First-principles data

Au3Ge [I4/mcm, #140], at 9 GPa by HSE => DOS near EF (about ±0.4 eV) 0.306 states/eV per atom